First-principles data

Crystal, Case, Functional, Remark, Result
Rh-on-Rh(111) thermal ALD with (C2H5C5H4)Rh(CO)2 dosed before CH₃OH in each cycle, "doses: 10 Pa for 2 s then 100 Pa for 10 s, with 5 s purges", a mean-field microkinetic model on optB88-vdW//rev-vdW-DF2 (worse than guessing on published processes), "this model missed its lab check; the model has no sink for the precursor's carbon, so any that stays limits growth; no growth of Rh, with solid C favoured; that may be false, as this functional puts deposition too far uphill; not yet steady", net Rh gain per ALD cycle at a substrate temperature of 100 °C 0.013 atoms/nm²
"thermal ALD of RhSi on Si-terminated MnP-type RhSi(011) (axes b < a < c) from [RhCl(PF3)2]2, then SiCl4, then H2", "doses: 10 Pa for 2 s then 100 Pa for 10 s then 100 Pa for 10 s, with 5 s purges", a mean-field microkinetic model on RPBE//rev-vdW-DF2 (worse than guessing on published processes), "this model missed its lab check; growth from the precursor alone may be false; saturation is unsure, as dense layers rebuild the surface; no growth of RhSi; that may be false, as this functional puts deposition too far uphill", net Rh gain per ALD cycle at a substrate temperature of 100 °C 0.00 atoms/nm²; net Si gain per ALD cycle at a substrate temperature of 100 °C 0.00 atoms/nm²; net Rh gain per ALD cycle at a substrate temperature of 200 °C 0.00 atoms/nm²; net Si gain per ALD cycle at a substrate temperature of 200 °C 0.00 atoms/nm²